Calculated properties

## Y3GaSe2 (yttrium gallium selenide) (#12)
HSE results
volume: 25 Å³ per atom

## Ca2ZnSnN (calcium zinc tin nitride) (#123)
TM results
volume: 20 Å³ per atom